| Crystal | Space group | Case | Method | Remark | Result |
|---|---|---|---|---|---|
| 3C-silicon carbide | - | C monovacancy | r2SCAN | - | transition level above valence band (+2/+1) 1.30 eV; transition level above valence band (+1/0) 1.52 eV |
| CaAlO(BO3) | Ccc2 | F on O's site, site 8d at 0.03 0.23 0.02 | r2SCAN with HSE06 band edges | further charges may be stable | transition level above valence band (+1/-1) 5.59 eV; transition level below conduction band (+1/-1) 1.00 eV |
| alpha-aluminum oxide | - | C–Zr defect pair (C_Al–Zr_Al) | PBE0 | C_Al–Zr_Al(0) has rearranged away from the named sites | transition level above valence band (+2/0) 4.60 eV |
| 2H-MoS2 | P63/mmc | I on S's site | DD-RSH-CAM | - | transition level above valence band (+1/0) 0.95 eV; transition level below conduction band (+1/0) 0.52 eV; transition level above valence band (0/-1) 1.39 eV; transition level below conduction band (0/-1) 0.09 eV |
| ZnAlPSe | R3m | Se monovacancy | DD-RSH-CAM | further charges may be stable | transition level above valence band (+2/0) 1.35 eV; transition level below conduction band (+2/0) 1.87 eV; transition level above valence band (0/-1) 2.67 eV; transition level below conduction band (0/-1) 0.55 eV; transition level above valence band (-1/-2) 2.72 eV; transition level below conduction band (-1/-2) 0.49 eV |
| cubic sodium sulphide | - | Ce at the Na position | HSE06 | further charges may be stable | transition level above valence band (+2/+1) 2.86 eV; transition level below conduction band (+2/+1) 0.67 eV |
| Sr2Zr3O8 | C2/m | interstitial O | r2SCAN with HSE06 band edges | further charges may be stable | transition level above valence band (0/-2) 2.55 eV; transition level below conduction band (0/-2) 2.95 eV |
| Ba2SiSe4 | P21/m | interstitial H | r2SCAN+rVV10 with HSE06 band edges | - | transition level above valence band (+1/-1) 1.58 eV; transition level below conduction band (+1/-1) 1.67 eV |